Calculated properties

1. InAl3P2Sb2 (space group R3m, No. 160), under biaxial strain of +1.5% in the (0001) plane: PBEsol+D3(BJ)+SOC strain-induced change in total energy 4.731 meV/atom, average in-plane normal stress (+ tensile, − compressive) 1.972 GPa